DFT results

With HSE, we obtain for a gallium–lithium defect pair (GaAl–LiAl) in wurtzite aluminium nitride [No. 186] (charge 0, spin 1, about Cs symmetry, nucleus: N with 3 Al at 1.83 to 1.86 Å and 1 Li at 1.90 Å, 3.4 Å from the atom with the most spin, mean of 2 alike) an isotropic part of the nitrogen-14 hyperfine tensor of 2.68 MHz, a nitrogen-14 anisotropic hyperfine parameter (A∥ − a)/2 of 1.82 MHz, a ¹⁴N NQCC of -0.55 MHz, a η of 0.53, a site spin magnetisation (Voronoi-cell integration) of 0.080 electrons and a local s-channel spin population (PAW-sphere projection) of 0.003 electrons.
With PBEsol on r2SCAN geometries, we obtain for manganese diffusing interstitially in cubic W (wolfram) [No. 223] (remark: not checked against measurements; activation energies built on it missed their lab check) a 3D migration barrier of 0.83 eV.